Calculated properties

According to RPBE, a (0 1 0)-oriented surface of Ni-Cd-Sn compound Ni₃Cd₂Sn [Fmm2] (slab: large) (remark: relaxed again to a volume 9% larger than its try's) has a DFT (RPBE) adsorption energy for H* of 0.66 eV.
At the r2SCAN meta-GGA level, ZnSc₃GaAl₂O₁₀ [P2₁/c] shows an elongation of the Wulff polyhedron of 1.13, a particle flatness (Wulff model) of 2.74, a fractional area of the dominant set of symmetry-equivalent faces on the Wulff polyhedron of 61 %, a Wulff-shape surface energy Σγ_hkl A_hkl/ΣA_hkl of 0.71 J m-2, a formation energy of a 5 nm nanoparticle of -3.086 eV/atom and a sphericity of the equilibrium crystal shape of 0.72.
At the a fit to the RPA's screening (on r2SCAN's bands) level, cesium gallium telluride (CsGaTe₂) [C2/c] shows a screening parameter of 1.09 Å⁻¹.
According to r2SCAN+rVV10, Sc₂Ge₃Br₆Cl₆ [P3̄1m] has a formation energy per atom of -1.45 eV/atom.